Simulation summary

DFT-r2SCAN run on SiO2 on Si0.75Ge0.25(110) strained to Si, Si dangling bond (backed by three Si, a centre of the Pb family) near the interface, 1.0 Å into the Si0.75Ge0.25 from interface 1 (remark: one site in one model; the same calculation in HSE06 failed its lab check on Si and SiC) finished: transition level above valence band of Si0.75Ge0.25 (0/-1) = 0.41 eV